First-principles data

Crystal, Space group, Theory, Width of the photon-energy range with hyperbolic dispersion [eV], Interband ε2 averaged over 800–2500 nm
tetragonal LaPd₄Pt₂, "I4/mmm, tetragonal", r2SCAN, 0.00, 32
trigonal SrMgAu₂Ge₂, "P3̄m1, trigonal", r2SCAN, 0.00, 21
tetragonal SrIrPtGe₂, "P4/nmm, tetragonal", r2SCAN, 0.00, 32
hexagonal Ba₂YZn₆, "P6/mmm, hexagonal", r2SCAN, 0.00, 37
monoclinic Ru₂Rh₃, "C2/m, monoclinic", r2SCAN, 0.00, 91
Ca2Pt4Ga3Bi, P-4m2, r2SCAN, 0.00, 46
LiEuCo4P4, P4/mmm, r2SCAN, 0.00, 29
monoclinic MgZr₄S₈, "C2/m, monoclinic", r2SCAN, 0.93, 0.57
tetragonal MgZr₂Al, "P4/mmm, tetragonal", r2SCAN, 0.00, 29
tetragonal LaScPt₂Zn, "I4̄m2, tetragonal", r2SCAN, 0.00, 39
tetragonal HfZrAuIn, "P4mm, tetragonal", r2SCAN, 0.00, 39
orthorhombic BaPdAs₂, "Cmcm, orthorhombic", r2SCAN, 0.00, 24
orthorhombic Nb₃W₃Mo₂, "Immm, orthorhombic", r2SCAN, 0.00, 34
SrLaGe3, Cmcm, r2SCAN, 0.00, 32
Mg2PtGa8, P4/mmm, r2SCAN, 0.00, 77
monoclinic PdPtSn₂, "P2₁/m, monoclinic", r2SCAN, 0.00, 43
tetragonal LaNiSi, "I4₁md, tetragonal", r2SCAN, 0.00, 39
Y5CS5, C2/m, r2SCAN, 0.01, 1.3
orthorhombic Sc₂Mg₂Hf₃, "Cmmm, orthorhombic", r2SCAN, 0.00, 51
tetragonal ScMoGe, "P4/nmm, tetragonal", r2SCAN, 0.00, 36
La3Ag2Al, P4/mmm, r2SCAN, 0.00, 37
tetragonal Rh₂IrCu, "P4/mmm, tetragonal", r2SCAN, 0.00, 99
orthorhombic RhPdPtSn, "Pmmm, orthorhombic", r2SCAN, 0.00, 40
monoclinic Ta₅Mo, "P2/m, monoclinic", r2SCAN, 0.00, 38
tetragonal RuPd₃Al₄, "P4/mmm, tetragonal", r2SCAN, 0.00, 28
Mg3Ag7Ga2, I4/mmm, r2SCAN, 0.00, 28
orthorhombic LaAu₆In₂, "Immm, orthorhombic", r2SCAN, 0.00, 49
Ca2Rh3PtSb4, P-4m2, r2SCAN, 0.00, 33
monoclinic In₂Sn, "C2/m, monoclinic", r2SCAN, 0.00, 74
orthorhombic LuRuH₄, "Ama2, orthorhombic", r2SCAN, 1.51, 2.2
Sr2YAu4Ga3, P-4m2, r2SCAN, 0.00, 38
hexagonal TiRhSn, "P6₃/mmc, hexagonal", r2SCAN, 0.00, 28